Simulation summary

monoclinic HfO2(001) slab supported on non-crystalline SiO2, Hf atom (bonded to 6 O at 2.04 to 2.17 Å; 2.2 Å from the defect's centre; 6.2 Å into the monoclinic HfO2 from the other interface) at an O vacancy (charge +1; spin moment 1 μB; 5.9 Å into the monoclinic HfO2 from the interface) in a stack; r²SCAN ΔSCF on HSE06 geometries (remark: atoms' shifts narrowly missed their lab check; one small model of the interface; the mean of any spin-split line; includes a move of the unpaired electrons, which photoemission may not show; the frozen core made Hf's shifts 21% too large in test molecules); Hf 4f core-level shift relative to the mean binding energy inside the defect-free monoclinic HfO2: 0.03 eV